According to r²SCAN, a Zn atom (bonded to 4 O; to 5 O without the defect; 3.43 Å from the defect) at interstitial H (charge -1; as a hydroxyl; nearest metals In at 2.2 Å, Zn at 2.4 Å, Zn at 2.5 Å, In at 2.5 Å and In at 2.9 Å) in amorphous In-Ga-Zn-O (In:Ga:Zn = 5:1:6) (remark: not checked against measurements; a learned potential made the glass; metals trap two of the electrons, and in HSE06 such forms are almost never as stable as charge +1; includes a lasting rearrangement of the glass; without the cell's charged background, about 0.2 eV higher per unit of positive charge; with the core hole its sign may differ) has an initial-state Zn 1s core-level binding energy shift relative to the Zn average in the defect-free film of -0.06 eV and a Zn 1s binding energy shift without final-state effects, relative to the same atom in the absence of the defect of 0.28 eV.
According to r²SCAN, an In atom (bonded to 5 O; 3.95 Å from the defect) at interstitial H (charge -1; as H on metal; nearest metals Zn at 1.8 Å, In at 1.8 Å, Ga at 2.5 Å, Ga at 3.1 Å and In at 3.2 Å) in amorphous In-Ga-Zn-O (In:Ga:Zn = 2:2:1) (remark: such values missed their lab check, which had only other elements; a learned potential made the glass; usually not the lowest form at this charge) has a quadrupole coupling constant C_Q of ¹¹⁵In of -239 MHz and an electric-field-gradient (EFG) asymmetry η of 0.74.